Simulation summary

alpha-BaHfP<sub>2</sub>O<sub>8</sub>, under uniaxial strain of +1.5% in the [001] direction, other dimensions fixed / HSE06 / theoretical smallest direct gap 6.859 eV
Ca<sub>2</sub>RuZn<sub>3</sub> (space group R-3m, #166) / HSE06 / density of states within about 0.2 eV of the Fermi level 0.364 states/eV per atom / shear modulus (Hill average) 28.37 GPa / Young's modulus (Hill average) 75.11 GPa / elastic constant C11 104.5 GPa / elastic constant C12 39.25 GPa / elastic constant C13 60.61 GPa
CaZrN<sub>2</sub> (space group R-3m, #166), pressure: 3 GPa / PBEsol / lowest optical phonon at the zone centre (negative if imaginary) 155.6 cm⁻¹ / mean lattice thermal conductivity at 300 K 16.70 W/(m K) / lattice thermal conductivity across the c axis at 300 K 19.09 W/(m K) / lattice thermal conductivity along the c axis at 300 K 11.92 W/(m K) / mean lattice thermal conductivity at 300 K with a single isotope of each element 17.29 W/(m K)
TiTa2NbC2 (space group Pm) / r2SCAN / lattice constant a 4.938 Å / lattice constant b 3.091 Å / lattice constant c 5.378 Å / density 10.66 g/cm³ / mean distance to the nearest neighbour 2.169 Å / β of the conventional cell 90.72 °
ordered Sr<sub>0.8</sub>Ca<sub>0.2</sub>Te (space group I4/mmm, #139) / r2SCAN / theoretical smallest direct gap 2.175 eV
La<sub>4</sub>N<sub>2</sub>S<sub>3</sub> (space group C2/c, #15), uniaxial strain ε = +3% along [010] / PBEsol / static dielectric constant 21.0
Ti<sub>3</sub>S<sub>2</sub>Se<sub>4</sub> (space group P3m1, #156), (0001) in-plane biaxial strain of +1% / LDA / theoretical band gap 0.00 eV
MgTiAu<sub>2</sub> (space group P6<sub>3</sub>/mmc, #194) / r2SCAN / formation energy -0.42 eV per atom
Mg<sub>2</sub>InN (space group R-3m, #166) / PET-OMat-S (machine-learned potential) / formation energy -0.50 eV per atom
ordered Zn<sub>0.25</sub>Hg<sub>0.75</sub>S (space group R3m, #160) / MACE-MPA-0 (machine-learned potential) / formation energy -0.28 eV per atom
Mg<sub>2</sub>PbSiSb<sub>4</sub> (space group I-4, #82) / PET-OMat-S (machine-learned potential) / lowest optical phonon at the zone centre (negative if imaginary) 37.55 cm⁻¹
NbRh<sub>3</sub>Al<sub>2</sub> (space group P4/mmm, #123) / r2SCAN / density 8.996 g/cm³ / mean distance to the nearest neighbour 2.597 Å / lattice constant a 2.906 Å / lattice constant c 9.959 Å / mean distance from the Al site to its 8 nearest neighbours 2.563 Å